Computed values

- RbSr(CO3)F (#187): an estimate of Ce³⁺'s light (r2SCAN+U ΔSCF and a learned potential's force constants) estimated Stokes shift of the Ce³⁺ emission 0.13 eV, estimated FWHM of each of the two Ce³⁺ emission bands at 300 K 151 meV
- Sc2IrAg (#225): r2SCAN+rVV10 bulk modulus 137 GPa